r2SCAN+rVV10 gives a Pca2_1 Hf0.5Zr0.5O2 (001) slab in vacuum (8 cation layers) (spontaneous polarization along c, Hf and Zr on alternating atomic planes, 1 × 2 lateral cell, positive face gains and negative face loses 1 O²⁻ per 53 Å²) (remark: the same calculation in HSE06 missed its lab check; the k-mesh can miss a band edge) an ionisation energy (from the bulk band edge, polarization's positive face) of 7.49 eV and an ionisation energy (from the bulk band edge, polarization's negative face) of 7.91 eV. r2SCAN+rVV10 gives an unsupported 6-cation-layer HfO2 (001) slab cleaved from the monoclinic P21/c phase (after adsorption of 2 H2O per 26 Å² on each of the two surfaces) (remark: the same calculation in HSE06 missed its lab check; sensitive to the arrangement of H; the k-mesh can miss a band edge) an ionisation energy (from the bulk band edge, mean of both faces) of 6.28 eV. one-shot HSE06 on r2SCAN+rVV10 orbitals and geometries gives an unsupported 6-cation-layer HfO2 (-111) slab cleaved from the monoclinic P21/c phase (2 substitutional Sm (Hf site, second cation layer) and 1 V_O per 44 Å² supercell, clean slab) (remark: not checked against measurements; the k-mesh can miss a band edge; 4f levels left out) an ionisation energy (face near the dopants) of 7.11 eV, an ionisation energy (far face) of 7.07 eV, an electron affinity (face near the dopants) of 2.15 eV, an electron affinity (far face) of 2.11 eV and a calculated band gap (counting any surface states) of 4.96 eV. r2SCAN+rVV10 gives a Pca2_1 ZrO2 (110) slab in vacuum (8 cation layers) (top and bottom surfaces each with 5 adsorbed H2O per 37 Å² cell, polar direction c) (remark: not checked against measurements; some molecules are loosely bound and turn easily; sensitive to the arrangement of H; the k-mesh can miss a band edge) an ionisation energy (mean of both faces) of 5.83 eV, an electron affinity (mean of both faces) of 1.29 eV and a calculated band gap (counting any surface states) of 4.54 eV.